Calculated properties

Al4MnPd5 in P4/mmm / PBEsol (remark: not the ground state; without LO-TO splitting) / highest zone-center phonon: 323 cm-1
ordered GaTe0.5S0.5 in No. 160, -2% uniaxial strain along [1-100] / PBEsol+D3 / energy relative to the unstrained cell: 2.249 meV/atom / uniaxial stress, positive in tension: -1.504 GPa
Sc2Ni6B in No. 225 / HSE06 / lowest optical phonon at the zone centre (negative if imaginary): 106.4 cm⁻¹
Hg2CrAl3O8 in No. 166 / PBEsol / largest spin moment on one atom: 2.830 μB
Ta2Nb2Ru5Co in No. 8, Cm order with 60% unlike pairs / PET-OMat-S (machine-learned potential) / volume: 15 Å³/atom
HgInAsSe in No. 160 / PBEsol / elastic constant C44: 17.60 GPa / Poisson's ratio (Hill average): 0.331 / longitudinal speed of sound in a polycrystal: 3.423 km/s / transverse speed of sound in a polycrystal: 1.721 km/s / elastic Debye temperature: 187.8 K
CrCo2 in Cmcm, -1% biaxial strain in the (001) plane / PET-OMat-S (machine-learned potential) / energy relative to the unstrained cell: 3.049 meV/atom / mean in-plane stress, positive in tension: -4.792 GPa
PdAl3Bi3 in No. 107 / HSE06 / calculated band gap: 0.0 eV
Au6CdPb in No. 25 / PBEsol (remark: doubtful) / lattice constant a: 4.764 Å
ordered In0.6Al0.4N in No. 166 / MS1 / volume: 11 Å³/atom
Zr3TiS in No. 221 / PBEsol / density of states within about 0.2 eV of the Fermi level: 0.965 states/eV per atom
Cd6S2Se3Te in No. 6, +0.8% uniaxial strain along [001] / PET-MAD-S 1.6 (machine-learned potential) / volume: 29 Å³/atom